Computed values

HSE06 + spin-orbit coupling gives TaO2 (I41/a, #88) a undoped carriers of each sign (600 K) of 1.8e+15 per cm³.
r²SCAN + spin-orbit coupling predicts that Cu2HfSe3 (C2/m, #12) (remark: The undoped crystal's own electrons and holes change the coefficient by 10 μV/K or more up to 10¹⁸ per cm³ at 600 K and up to 10¹⁹ at 900 K, and the second set's often at heavier doping and lower temperature too. Those values, of which some even have their sign reversed, hang on the gap, and on giving electrons and holes the same relaxation time. r2SCAN usually makes a gap too narrow) has a undoped carriers of each sign (300 K) of 3.6e+13 per cm³.
HSE06 + spin-orbit coupling predicts that Na2Se2 (P63/mmc, #194) has a undoped carriers of each sign (600 K) of 1.8e+14 per cm³.
HSE06 + spin-orbit coupling gives SrInAlTe4 (P4/nbm, #125) a undoped carriers of each sign (600 K) of 1.9e+14 per cm³.
HSE06 + spin-orbit coupling predicts that Ca2Sb2S5 (P21/c, #14) has a undoped carriers of each sign (900 K) of 3.6e+14 per cm³.
HSE06 + spin-orbit coupling predicts that BiGaS3 (Ama2, #40) has a undoped carriers of each sign (900 K) of 8.1e+14 per cm³.
r²SCAN + spin-orbit coupling predicts that Ga7Se10 (R32) (remark: The holes are so heavy that they may hop rather than move in bands, which the calculation assumes) has a undoped carriers of each sign (900 K) of 1.8e+15 per cm³.
r²SCAN + spin-orbit coupling gives LaAgTiO4 (P4/nmm, #129) a undoped carriers of each sign (900 K) of 1.9e+15 per cm³.
HSE06 + spin-orbit coupling gives YP5 (P21/m) a undoped carriers of each sign (300 K) of 1.8e+13 per cm³.
HSE06 + spin-orbit coupling predicts that AsTeSe2 (P1, #1) has a undoped carriers of each sign (600 K) of 2.1e+14 per cm³.
HSE06 + spin-orbit coupling predicts that half-Heusler TiRhBi has a undoped carriers of each sign (600 K) of 3.6e+15 per cm³ and a undoped carriers of each sign (900 K) of 3.5e+17 per cm³.